First-principles data

Crystal & Symmetry & System & Method & Result \\
\hline
Ta$_{4}$N$_{5}$ & I4/m & Fe$_{\mathrm{i}}$ defect & r²SCAN & net Bader charge of iron 1.10 e; magnetic moment on the Fe atom 3.10 μ_B; relaxation volume 4.3 Å3; d$_{min}$(Fe-N) 2.19 angstrom \\
FeAl & Pm-3m & - & r²SCAN & QTAIM atomic charge of Fe at the site neighbouring 8 Al and 6 Fe -1.94 e; QTAIM atomic charge of Al at the site neighbouring 8 Fe and 6 Al 1.94 e \\
ScAl & Pm$\bar{3}$m & Fe$_{\mathrm{Sc}}$ defect & r²SCAN & net Bader charge of iron -1.18 e; magnetic moment on the Fe atom 2.45 μ_B; relaxation volume -9.3 Å3; d$_{min}$(Fe-Al) 2.60 angstrom \\